Calculated properties

- LaSbS2F2 (Pmn21): rVV10 (remark: without LO-TO splitting) highest optical phonon frequency at Γ 354 cm^-1
- TaAlRu$_3$ (Cmcm): GGA-PBEsol (remark: without LO-TO splitting) highest optical phonon frequency at Γ 338 cm^-1
- Nb$_2$WB$_6$ (R-3m), constrained to the Mo$_2$WB$_6$ lattice: HISS (remark: without LO-TO splitting) highest optical phonon frequency at Γ 905 cm^-1
- Cd$_3$HgSe$_4$ (R3m), constrained to the Cd$_3$HgS$_4$ lattice: Stillinger-Weber (force field) (remark: without LO-TO splitting) highest optical phonon frequency at Γ 282 cm^-1